| Crystal | Symmetry | Theory | Constant-volume pressure rise per kelvin at room temperature from DFT-PBEsol [MPa/K] |
|---|---|---|---|
| orthorhombic Mg4Zr5Ni6 intermetallic | #38 | DFT-PBEsol | 3.42 |
| tetragonal RhHgPb intermetallic | #127 | DFT-PBEsol | 3.78 |